DFT results

1. LiBa3Ir2O9 in #194, neutral oxygen vacancy defect (VO), O-rich chemical potentials: DFT (PBEsol) energy of formation 2.59 eV
2. bilayer ruthenate Ca3Ru2O7: r²SCAN+U ρ_calc 4.91 g cm⁻³, formation energy with respect to competing phases -3 meV per atom
3. CdZn4S5 in #82: HSE06+D3 cell volume per atom 20.2 Å3/atom
4. TlTeF5 in #62: r²SCAN+rVV10 modulus of elasticity in shear 10 GPa, modulus of elasticity in tension 27 GPa